First-principles data

HfPt2S3Se3 in P3m1, Sb(Se) (site 2 of 3), 1 in 12
functional: DFT (LDA)
remark: doubtful: it includes the strain energy of another functional's geometry
substitution energy: 2.00 eV

Ca3LaPd4 in P4/mmm, Y(La), 1 in 4
functional: DFT-r2SCAN
substitution energy: -0.26 eV

Ga7P5Sb2 in Cm, In substituting for Ga (site 3 of 7), 1 in 21
functional: MACE-MPA-0 (machine-learned potential)
substitution energy: 0.25 eV

beta-lead(IV) oxide, Ta(Pb), 1 in 8
functional: DFT (LDA)
remark: doubtful: it includes the strain energy of another functional's geometry
substitution energy: -7.11 eV